Formula; Case; Theory; Remark; Standard Gibbs energy change at 25 °C [kJ/mol]
aqueous conversion of [Mn(C3H4N2)2(H2O)5]²⁺ (pentagonal bipyramidal, sextet, ligand bound by 2 ring N, protonated at ring N ×2) to [Mn(C3H4N2)2(H2O)3]²⁺ (trigonal bipyramidal, sextet, ligand bound by 2 ring N, protonated at ring N ×2); "balanced by liquid water; ligand, in any protonation state: pyrazole"; r2SCAN-D4/SMD//B3LYP-D4 with no outer waters; not checked against measurements; -5.0
aqueous conversion of [VO(C6H4O2)(OH)2(H2O)]⁻ (distorted octahedral, singlet, ligand bound by 2 phenolic O) to [VO2(C6H5O2)(OH)]⁻ (tetrahedral, singlet, ligand bound by 1 phenolic O, protonated at phenolic O); "balanced by liquid water; ligand, in any protonation state: catecholate"; LC-ωPBE-D3(BJ)/SMD//B3LYP-D4 with no outer waters; not checked against measurements; -27.5
aqueous conversion of [Cu(C8H4O4)(H2O)5] (octahedral, doublet, ligand bound by 1 carboxyl O) to [Cu(C8H4O4)(H2O)3] (square pyramidal, doublet, ligand bound by 2 carboxyl O); "balanced by liquid water; ligand, in any protonation state: phthalate"; r2SCAN-D4/SMD//B3LYP-D4 with no outer waters; not checked against measurements; -11.7
aqueous conversion of [Ru(NO3)(OH)3(H2O)2] (octahedral, triplet, ligand bound by 1 O) to [Ru(NO3)(OH)3(H2O)2] (octahedral, singlet, ligand bound by 1 O); ligand, in any protonation state: nitrate; ωB97M-V/SMD//B3LYP-D4 with no outer waters; not checked against measurements; 8.3
aqueous conversion of [WO(C2O4)(OH)(H2O)2] (distorted octahedral, doublet, ligand bound by 2 carboxyl O) to [WO(C2O4)(OH)(H2O)] (trigonal bipyramidal, doublet, ligand bound by 2 carboxyl O); "balanced by liquid water; ligand, in any protonation state: oxalate"; LC-ωPBE-D3(BJ)/SMD//B3LYP-D4 with no outer waters; not checked against measurements; 13.6
aqueous conversion of [Ce(CHO2)(H2O)7]²⁺ (dodecahedral, doublet, ligand bound by 1 carboxyl O) to [Ce(CHO2)(H2O)8]²⁺ (tricapped trigonal prismatic, doublet, ligand bound by 1 carboxyl O); "balanced by liquid water; ligand, in any protonation state: formate"; r2SCAN-D4/SMD//B3LYP-D4 with no outer waters; "not checked against measurements; Ce's f orbital was held fixed, which can move it by several kJ/mol"; 0.5
aqueous conversion of [Fe(C6H6NO6)(H2O)2] (octahedral, sextet, ligand bound by 1 amine N and 3 carboxyl O) to [Fe(C6H6NO6)(H2O)3] (capped octahedral, sextet, ligand bound by 1 amine N and 3 carboxyl O); "balanced by liquid water; ligand, in any protonation state: nitrilotriacetate"; ωB97M-V/SMD//B3LYP-D4 with 12 explicit outer waters and a learned potential's vibrations; "not checked against measurements; unsure by about 10 kJ/mol"; 8.0
aqueous conversion of [In(H3SiO4)2(H2O)5]⁺ (pentagonal bipyramidal, singlet, ligand bound by 2 O, protonated at O ×6) to [In(H3SiO4)2(H2O)4]⁺ (octahedral, singlet, ligand bound by 2 O, protonated at O ×6); "balanced by liquid water; ligand, in any protonation state: silicate"; ωB97M-V/SMD//B3LYP-D4 with 12 explicit outer waters and a learned potential's vibrations; "not checked against measurements; unsure by about 10 kJ/mol"; 9.0
aqueous conversion of [Zr(C6H4NO2)(OH)(H2O)5]²⁺ (dodecahedral, singlet, ligand bound by 1 carboxyl O and 1 ring N) to [Zr(C6H4NO2)(OH)(H2O)4]²⁺ (pentagonal bipyramidal, singlet, ligand bound by 1 carboxyl O and 1 ring N); "balanced by liquid water; ligand, in any protonation state: picolinate"; PBE0-D3(BJ)/SMD//B3LYP-D4 with no outer waters; not checked against measurements; -15.6
aqueous conversion of [Ru(C3H2O4)2(H2O)2]²⁻ (octahedral, singlet, ligand bound by 4 carboxyl O) to [Ru(C3H2O4)2(H2O)3]²⁻ (octahedral, singlet, ligand bound by 3 carboxyl O); "balanced by liquid water; ligand, in any protonation state: malonate"; r2SCAN-D4/SMD//B3LYP-D4 with no outer waters; not checked against measurements; 14.8
aqueous conversion of [Co(H2PO4)2(H2O)4]⁺ (octahedral, singlet, ligand bound by 2 phosphoryl O, protonated at phosphoryl O ×4) to [Co(H2PO4)(H3PO4)(OH)(H2O)2]⁺ (trigonal bipyramidal, quintet, ligand bound by 2 phosphoryl O, protonated at phosphoryl O ×5); "balanced by liquid water; ligand, in any protonation state: phosphate"; LC-ωPBE-D3(BJ)/SMD//B3LYP-D4 with no outer waters; not checked against measurements; 38.9
aqueous conversion of [Ge(C3H2O4)(H2O)] (trigonal pyramidal, singlet, ligand bound by 2 carboxyl O) to [Ge(C3H2O4)(H2O)2] (seesaw, singlet, ligand bound by 2 carboxyl O); "balanced by liquid water; ligand, in any protonation state: malonate"; ωB97M-V/SMD//B3LYP-D4 with 12 explicit outer waters and a learned potential's vibrations; "not checked against measurements; unsure by about 10 kJ/mol"; 18.0